Simulation summary

Within r2SCAN+rVV10, hexagonal CsTc$_3$Te$_3$ [#176] (remark: the magnetic order is undecided) is found to have a magnetic moment of 0.00 μ_B/atom.
orthorhombic LaZr$_2$F$_{11}$ [#72] was studied in PBE0, where its magnetic moment equals 0.00 μ_B/atom.